{"formula": "Ni2CuAl4", "sg": "I4/mmm, no. 139", "xc": "PBEsol", "remark": "without LO-TO splitting", "highest zone-center phonon [cm-1]": 314}
{"formula": "AlB4P3As2", "sg": "R3m, no. 160", "xc": "PET-MAD-S 1.6 (machine-learned potential)", "remark": "without LO-TO splitting", "highest zone-center phonon [cm-1]": 750}